Compound, measured, Theory, Remark, Result
CrO2(110) on CuSe2(010), -, r2SCAN+rVV10, -, W_sep 0.870 J/m^2; shortest distance across the interface 1.74 Å; interfacial contact potential 0.968 eV
Nb3Hf/a-ZrO2 interface, -, r²SCAN, a learned potential made the glass; this method failed a lab check: effective work function on HfO₂, EWF 3.88 eV
interface between Be and AlGaAs2(110), -, r²SCAN, -, interface energy per unit area 1.73 J/m^2
WC(10-10) on BaGeF6(11-20), -, r2SCAN+rVV10, this method failed a lab check: work of separation, W_sep 0.342 J/m^2
Pb(001) on MgO(001) (rock salt structure), "Pb on MgO: work of adhesion 0.57 J/m² ((100) face, solid metal particles, ultrahigh vacuum, adsorption calorimetry)", r2SCAN+rVV10, this method failed a lab check: a work of adhesion's change between two substrates, "W_sep 0.370 J/m^2; min(W_sep, 2γ_metal) 0.371 J/m^2; contact angle θ 102 deg"
"RuAl(110) on TaSi2(0001), fit 2", -, r2SCAN+rVV10, -, W_sep 4.95 J/m^2; shortest distance across the interface 2.31 Å; interfacial contact potential 0.602 eV
R-3m Sb2Te3(0001) on P-3m1 ZrSe2(0001), -, r2SCAN+rVV10 with HSE06 band edges, -, valence band offset of Sb2Te3 with respect to ZrSe2 0.767 eV; conduction band offset of Sb2Te3 with respect to ZrSe2 0.133 eV
RuAl(100) on Ba2PCl(10-14), -, r2SCAN+rVV10, -, shortest distance across the interface 2.31 Å; interface dipole barrier 2.49 eV
"hexagonal MoTe2(0001)/AlInAs2(100) [zincblende (110)] heterostructure, fit 2", -, r2SCAN+rVV10 with HSE06 band edges, -, valence band offset of MoTe2 with respect to AlInAs2 0.201 eV; conduction band offset of MoTe2 with respect to AlInAs2 0.0112 eV
"Fe(100)/RuSi(100) interface, fit 2", -, r2SCAN+rVV10 with HSE06 band edges, this method failed a lab check: a barrier's change between two metals on one substrate, electron injection barrier 0.450 eV; hole injection barrier 0.247 eV
BiTeBr on CdPSe3, -, r2SCAN+rVV10, -, binding energy per unit area 10.6 meV/Å^2; interlayer distance d 3.49 Å; interfacial dipole step ΔV 0.0143 eV
NdGa2(10-12) on HoS(100), -, r2SCAN+rVV10, -, W_sep 1.30 J/m^2; shortest distance across the interface 2.63 Å; interfacial contact potential 1.87 eV